Within SOGGA11, BaPdSn3 (Fmm2) is found to have a volume of 28.4 Å^3/atom.

Gd2ScInO (P4/mmm) was studied in r²SCAN (remark: not the ground state), where its volume equals 21.3 Å^3/atom.

TiSi4C5 (R3m) was studied in GFN1-xTB (tight binding), where its volume equals 11.3 Å^3/atom.

Rb3ClI2 (Immm) was studied in MS1, where its volume equals 47.5 Å^3/atom.